| Compound | System | Functional | Remark | Result |
|---|---|---|---|---|
| aqueous half-reaction [RuO4(OH)]⁻ + H⁺ + e⁻ ⇌ [RuO4]⁻ + H2O | - | ωB97M-V/SMD//B3LYP-D4 with 12 explicit outer waters | the method's mean absolute error on like measurements is 0.19 V; a relaxation didn't converge | standard reduction potential vs. SHE 2.42 V |
| (112)/[1-10] STGB in C11b WSi2 | - | r2SCAN meta-GGA | - | minimum Si-Si distance 2.24 angstrom; shortest Si-W contact 2.46 angstrom; minimum W-W distance 3.16 angstrom |
| an O vacancy with 2 N in place of 2 O beside it near the interface of amorphous SiO2 on amorphous InGaZnO4 (model 2) | 0.5 Å into the amorphous InGaZnO4 from interface 2 | HSE06 hybrid DFT | one site in one model; one charge is only metastable; the glass itself may hold the carrier; the defect moves or rebonds away from this site; includes a wider rearrangement of the stack; an unsure charge correction; this method missed its lab check | E_t − E_v (+2/+1), a-InGaZnO4 2.76 eV |
| m-HfO2 (-111) slab in vacuum (P21/c, 5 cation layers) | adsorbate-free (2 × 1) surface unit cell | PBEsol on r2SCAN+rVV10 geometries | not checked against measurements | surface energy (mean of both faces) 1.2 J/m²; energy with respect to the bulk monoclinic (P21/c) phase 320.6 meV per cation; magnitude of the vacuum-level step across the film 0.00 eV |
| ZrO2:(Gd,Ta) in the polar Pca2₁ phase, on 12.5% and 12.5% of cation sites respectively | stress-free, one SQS (Zr24Gd4Ta4O64), homogeneous switching, polar layers become spacers and spacers become polar | r2SCAN+rVV10 | not checked against measurements | ΔE_sw (switching barrier) 25.3 meV per formula unit; energy of the switched state referenced to the as-built state, dopants staying on the same sites -9.0 meV per formula unit; half the switched polarization along c 52.0 μC/cm² |
| amorphous InGaZnO4 of low density (5.24 g/cm³) | O atom (bonded to 2 In, 1 Ga and 1 Zn at 1.82 to 2.27 Å), defect-free, quenched sample 7 | r2SCAN with semicore states | such values missed their lab check; a learned potential made the glass | NQCC C_Q for ¹⁷O -4.06 MHz |
| (010)-oriented monoclinic ZrO2 between two (001)-oriented TiN electrodes with O added at an areal density of 5.5 nm⁻² | Zr atom (bonded to 6 O at 1.95 to 2.18 Å; 3.1 Å into the monoclinic ZrO2(010) from the electrode's outer plane) in a stack | PBEsol ΔSCF on r2SCAN geometries | atoms' shifts narrowly missed their lab check; one small model of the interface; the shift's zero is unsure by a few tenths of an eV | Zr 3d binding energy shift relative to the average in monoclinic ZrO2(010) at 3 to 5.5 Å from the metal -0.35 eV; initial-state Zr 3d CLS vs. the mean line in m-ZrO2(010) 3–5.5 Å from the metal -0.35 eV; Zr 3d binding-energy shift due to final-state screening, relative to the mean line in the monoclinic ZrO2(010) at distances of 3 to 5.5 Å from the metal 0.00 eV |
| Co_3 cluster on the clean MgO(100) surface | most stable horizontal arrangement | r2SCAN+rVV10 | the flat form isn't level | shortest Co-Co distance in the cluster 2.16 angstrom; nearest-neighbor distance to a surface O atom 1.89 angstrom; Q_Bader of the cluster -0.23 e; net spin magnetization of the cluster by Hirshfeld partitioning 6.7 μ_B; energy to detach the cluster from the support with its shape held frozen (positive if bound) 2.61 eV |